First-principles data

## RuAgBi2O6 [R3], neutral O-site vacancy (VO) (site 1 of 2), pure-element reservoirs, 30-atom supercell
PBEsol results
remark: doubtful
defect formation energy: 2.9 eV

## Fr2AsP2 [Fmmm], neutral P on the As site (PAs), pure-element reservoirs, 30-atom supercell
vdW-DF2 results
remark: doubtful: it includes the strain energy of another functional's geometry
defect formation energy: -0.2 eV